At the PET-OMAD-S (machine-learned potential) level, rhombohedral Cd1 Pb1 Te2 (space group R-3m) shows an elastic constant C44 of 25.13 GPa, a Poisson's ratio (Hill average) of 0.296, a longitudinal speed of sound in a polycrystal of 3.024 km/s, a transverse speed of sound in a polycrystal of 1.628 km/s and an elastic Debye temperature of 174.3 K.

At the PET-OMat-S (machine-learned potential) level, rhombohedral Al1 In2 O6 Sc1 (space group R-3) shows an elastic constant C44 of 67.49 GPa, a Poisson's ratio (Hill average) of 0.262, a longitudinal speed of sound in a polycrystal of 6.649 km/s, a transverse speed of sound in a polycrystal of 3.777 km/s and an elastic Debye temperature of 552.8 K.